{"formula": "a-InGaZnO₄ cooled at a rate of 270 × 10¹² K/s", "case": "Ga atom (bonded to 4 O; 3.49 Å from the defect) at an O vacancy (charge 0; the missing O was bonded to 2 In, 1 Ga and 1 Zn; nearest metals Zn at 1.8 Å, In at 1.9 Å, In at 2.7 Å, Ga at 3.3 Å and Ga at 3.5 Å)", "xc": "LAK on r2SCAN geometries", "remark": "such values missed their lab check; a learned potential made the glass; includes a lasting rearrangement of the glass", "⁷¹Ga quadrupolar coupling constant C_Q [MHz]": 21.6}